First-principles data

When a Ga atom (bonded to 4 O; to 5 O without the defect; 2.41 Å from the defect) at an O vacancy with one H 2.2 Å away (charge -1; as H on metal; the missing O was bonded to 2 Ga and 1 Zn; the metals nearest to the vacant site are Ga at 1.2 Å, Zn at 1.9 Å, Ga at 2.4 Å, Ga at 2.7 Å and Zn at 3.1 Å) in amorphous Ga-Zn mixed oxide with a molar Ga-to-Zn ratio of 2:1 is calculated with HSE06 on r²SCAN geometries (remark: such values missed their lab check; a learned potential made the glass; metals trap two of the electrons), the quadrupole coupling C_Q of ⁷¹Ga is 17.9 MHz.

When dissolved Os in Ni2Si [Pnma] (rich limits set by the pure elements or spontaneous vacancies, ignoring other compounds) is calculated with RPBE on r²SCAN geometries (remark: the same calculation in r2SCAN missed its lab check), the equilibrium activation energy of diffusion by Ni vacancies, from its most stable site (Ni-rich) is 2.55 eV and the equilibrium activation energy of diffusion by Ni vacancies, from its most stable site (Si-rich) is 1.78 eV.

We ran r²SCAN on an O atom (bonded to 4 Zn; 2.94 Å from the defect) at an O vacancy holding one H (charge +1; as H on metal; the missing O was bonded to 1 Ga and 3 Zn; nearest metals Zn at 1.7 Å, Zn at 2.1 Å, Zn at 2.2 Å, Ga at 3.0 Å and Zn at 3.4 Å) in amorphous Ga-Zn oxide (Ga:Zn = 1:5) (remark: such values missed their lab check; a learned potential made the glass) and found that its quadrupole coupling C_Q of ¹⁷O is -0.67 MHz and its field-gradient asymmetry η is 0.36.

When a Ga atom (bonded to 4 O at 1.82 to 1.87 Å) in amorphous mixed oxide of indium, gallium and zinc in the atomic proportions 3:2:1 (quenched, defect-free, sample ID 5) is calculated with LAK on r²SCAN geometries (remark: such values missed their lab check; a learned potential made the glass), the quadrupole coupling C_Q of ⁷¹Ga is 12.3 MHz.

We ran HSE06+rVV10 on r²SCAN+rVV10 geometries on one Re atom on free-standing monolayer 1H-MoS2 with Re in place of one Mo (remark: the same calculation in r2SCAN+rVV10 missed its lab check) and found that its energy relative to the free atom (at the transition state for passing through) is -1.17 eV and its energy relative to an adatom on the pristine sheet (at the transition state for passing through) is 0.15 eV.

When an O atom (neighbours Ga at 1.83 Å (which has 4 O), Ga at 1.85 Å (4 O), Zn at 2.14 Å (4 O); 3.19 Å from the defect) at an O vacancy (charge 0; the missing O was bonded to 1 In and 2 Zn; nearest metals Zn at 1.9 Å, Zn at 2.0 Å, Ga at 2.7 Å, In at 2.7 Å and Zn at 3.5 Å) in amorphous mixed oxide of indium, gallium and zinc in the atomic proportions 1:1:2 is calculated with LAK ΔSCF on r²SCAN geometries (remark: not checked against measurements; a learned potential made the glass), the core-level O 1s binding-energy shift (relative to its element's mean in the defect-free film) is 0.39 eV.

We ran PBEsol on r²SCAN geometries on an antimony-for-scandium substitution in ScAl [Pm$\bar{3}$m] (chemical-potential range limited by precipitation of the pure elements or by vacancies forming spontaneously, without other compounds as competing phases) (remark: not checked against measurements; may not be converged with the cell's size) and found that its solution energy (Sc-rich, Sb from bulk Sb) is 1.73 eV and its solution energy (Al-rich, Sb from bulk Sb) is 0.79 eV.

When an ordered monolayer of the thiol C11H25NS (R-SH → RS* + H*, R = 11-aminoundecyl, H* on a surface anion) on bare monoclinic WO3(001) (3.69 molecules per nm², 2 per cell) is calculated with BEEF-vdW on rev-vdW-DF2 geometries (remark: not checked against measurements; protons moved, so the layer isn't quite the equation's product), the reaction energy per molecule (from the uncoated surface and the gas, negative if favourable) is -1.31 eV.

We ran HSE06-D3(BJ)//r²SCAN+rVV10 on the etch reaction GaF3(s) + 2 NMe3(g) → GaF3(NMe3)2(g) of GaF$_{3}$(s) [R-3c] (remark: only r2SCAN+rVV10 has a lab check's verdict) and found that its overall reaction energy per atom removed is -0.32 eV.

When arsenic in an interstitial position in Cu$_{2}$O [Pn$\bar{3}$m] is calculated with r²SCAN (remark: this charge state isn't settled), the distance from the As atom to its nearest neighbour, O (charge +3) is 2.38 Å and the distance from the As atom to its nearest neighbour, Cu (charge +2) is 2.40 Å.

When interstitial H near the interface of orthorhombic HfO2(100) on amorphous Al2O3 (6.3 Å into the orthorhombic HfO2 from interface 2, bonded to 1 O at charge +1, bonded to 2 Hf at charge -1) is calculated with TASK (remark: one site in one model; its depth differs with its charge; the same calculation in HSE06 missed its lab check), the transition level above valence band of orthorhombic HfO2 (+1/-1) is 3.54 eV.

When ZnO [P6$_{3}$mc] (wurtzite-type, equal biaxial tensile strain parallel to (10$\bar{1}$0), out-of-plane lattice parameter optimized) is calculated with r²SCAN (remark: past the first instability in r2SCAN), the strain normal to the plane (at 14% biaxial strain) is -13.9 %, the strain normal to the plane (at 15% biaxial strain) is -14.9 % and the strain normal to the plane (at 16% biaxial strain) is -14.1 %.

We ran harmonic transition-state theory on optB88-vdW//rev-vdW-DF2 on the elementary step CH$_{2}$C(C)C(C)CH$_{2}$* → 2CH$_{2}$CC* on RuAl(110) (Al/Ru-terminated) (remark: the same calculation in rev-vdW-DF2 missed its lab check on barriers) and found that its log10 of the forward rate constant in s⁻¹ (200 °C) is 4.3, its log10 of the forward rate constant in s⁻¹ (300 °C) is 6.0, its log10 of the forward rate constant in s⁻¹ (400 °C) is 7.2 and its log10 of the backward rate constant in s⁻¹ (300 °C, per site at unit coverages) is 8.3.

When In on Si's site next to interstitial Co in diamond cubic Si [Fd-3m] (charge 0, spin 1, about C3v symmetry) is calculated with PBEsol on HSE06 geometries, the net spin on all the Co atoms is 1.29 electrons, the net spin on all the In atoms is 0.10 electrons and the net spin on all the Si atoms is 0.61 electrons.

We ran rev-vdW-DF2//r²SCAN+rVV10 on the etch step *Al + *OH + HCl(g) → *Al-Cl + H2O(g) (HCl turning OH into H2O) on alpha-Al$_{2}$O$_{3}$(0001) bearing 5.1 terminal OH/nm² and 5.1 bridging OH/nm² (A$_{cell}$ = 1.37 nm²) (remark: not checked against measurements) and found that its reaction energy (from the separated reactants to the separated products) is -0.31 eV, its reaction energy (from the separated reactants to the adsorbed products, before desorption) is -1.09 eV and its desorption energy of the gaseous product is 0.78 eV.

When a Ga atom (bonded to 4 O; 3.17 Å from the defect) at interstitial H (charge -1; as H on metal; nearest metals Zn at 1.6 Å, Ga at 1.8 Å, Ga at 2.6 Å, Ga at 3.2 Å and In at 3.2 Å) in amorphous mixed oxide of indium, gallium and zinc in the atomic proportions 1:2:1 is calculated with LAK on r²SCAN geometries (remark: such values missed their lab check; a learned potential made the glass; usually not the lowest form at this charge; includes a lasting rearrangement of the glass; the sign means little, as η is near 1), the quadrupole coupling C_Q of ⁷¹Ga is 15.6 MHz.

When Zr segregant at the O-terminated Ir(111)/SiO$_{2}$(0001) coincidence interface (SiO$_{2}$ as α-quartz) (solute at the most stable interstitial site, one per 0.83 nm², 13:4 coincidence cell, 13.9° rotation, SiO$_{2}$ strained by -0.4% and -0.4%) is calculated with r²SCAN (remark: not checked against measurements; an idealized interface, with no sites tried inside the SiO2; the partner has distorted; may depend strongly on the coverage), the segregation energy from a substitutional site in bulk Ir (negative if bound) is -4.18 eV.

We ran PBEsol on r²SCAN geometries on indium in an interstitial position in Ta$_{2}$AlC [P6$_{3}$/mmc] (remark: not checked against measurements; it pushes an atom of Al off its site) and found that its solution energy (against bulk In) is 2.72 eV.

When a complex of an aluminum-for-silicon substitution and a carbon-for-silicon substitution in beta-Si$_{3}$N$_{4}$ [P6$_{3}$/m] (total magnetic moment 2 μB for q = +1 and 1 μB for q = 0) is calculated with DD-r²SCAN (remark: the same atoms are lower as another defect), the transition level above valence band (+1/0) is 0.63 eV and the transition level below conduction band (+1/0) is 6.32 eV.

When gaseous SbO (name: antimony monoxide) is calculated with G0W0@ωB97X-D3(BJ)//ωB97X-D3(BJ) (remark: not checked against measurements), the binding energy of occupied level 1 (counted from the highest, with levels of like energy grouped) is 8.0 eV, the binding energy of occupied level 2 (counted from the highest, with levels of like energy grouped) is 10.7 eV, the binding energy of occupied level 3 (counted from the highest, with levels of like energy grouped) is 11.3 eV, the binding energy of occupied level 4 (counted from the highest, with levels of like energy grouped) is 11.4 eV, the binding energy of occupied level 5 (counted from the highest, with levels of like energy grouped) is 11.8 eV and the binding energy of occupied level 6 (counted from the highest, with levels of like energy grouped) is 16.2 eV.

We ran ωB97M-V/SMD//B3LYP-D4 on the aqueous cleavage of the Si-Ge bond of Si(OH)2-Ge on an edge of a ten-atom cage cut from silicon and capped with H, as on a (100) face, with Si elsewhere (a cluster model of SiGe) by HF (extra explicit waters: 3, etchant: 1 M, mechanism: associative) (remark: this method missed its lab check; ωB97M-V's barriers for Ge and SiGe are far above those from measured etch rates) and found that its gas-phase electronic part of the Gibbs energy barrier at 25 °C is -1.0 kJ/mol, its continuum solvation part of the Gibbs energy barrier at 25 °C is -6.8 kJ/mol, its zero-point part of the Gibbs energy barrier at 25 °C is 7.2 kJ/mol, its thermal enthalpy part of the Gibbs energy barrier at 25 °C is -0.2 kJ/mol and its entropic (-TΔS) part of the Gibbs energy barrier at 25 °C is 53.2 kJ/mol.

We ran HSE on a silver-for-tin substitution in cassiterite (SnO$_{2}$) (charge -1, spin 1, about D2h symmetry, nucleus: O with 2 Sn at 2.02 Å and 1 Ag at 2.12 Å, 2.12 Å from the atom with the most spin, mean of 2 alike) and found that its isotropic ¹⁷O hyperfine coupling a is -47.9 MHz, its axial ¹⁷O hyperfine coupling b (A∥ = a + 2b) is -12.5 MHz, its quadrupole coupling eQVzz/h of ¹⁷O is 7.50 MHz, its field-gradient asymmetry η is 0.11, its net spin on the atom (in its Voronoi cell) is 0.147 electrons and its net s spin on the atom (in its PAW sphere) is 0.012 electrons.

When Zr migration by the vacancy mechanism in Ta2C [P-3m1] (on Ta's site, paired with a vacancy of Ta) is calculated with r²SCAN, the Bader charge of Zr (at the transition state) is 1.23 e, the magnetic moment of Zr (at the transition state) is 0 μB, the relaxation volume (at the transition state) is 3.2 Å³, the shortest Zr-C distance (at the transition state) is 2.06 Å and the shortest Zr-Ta distance (at the transition state) is 2.57 Å.

We ran rev-vdW-DF2 on the reaction Ni(CH3N(CH3)CH2CHN(CH3)CH3)Cl2* → NiCl2* + CH3N(CH3)CH2CHN(CH3)CH3* on Ni(111) (remark: the barrier may be far too high, as the path may not begin at the reactant's lowest pose) and found that its Ni-N distance in the transition state (breaking bond) is 3.06 Å, its magnitude of the transition state's imaginary frequency (rigid slab) is 60 cm-1, its net Bader charge on the adsorbate in the transition state is -0.65 e and its zero-point correction to the forward barrier is -0.06 eV.